Calculations on a single Si_Ti antisite 0.4 Å beneath the mixed Si/Ti-terminated (210) surface of TiSi (a > c > b) with RPBE on rescaled rev-vdW-DF2 geometries (remark: the same calculation in rev-vdW-DF2 missed its lab check on pure metals) yield an energy to replace one titanium atom with silicon using the elemental solids as reservoirs of 2.07 eV and an energy change on moving the impurity to this site from an equivalent site 5.1 Å below the surface of -1.74 eV.